Computed values

With r²SCAN+rVV10, we obtain for SmSF(001)/CaSnF₆(112̄0) a work of separation per unit area of 0.92 J/m2, a d_min (film–substrate) of 2.15 angstrom and a potential step due to the interface dipole of -0.67 eV.

Calculations on titanium(0001)/yttrium oxyfluoride (0001) with r²SCAN+rVV10 yield a d_min (film–substrate) of 2.10 angstrom and a potential step due to the interface dipole of 2.20 eV.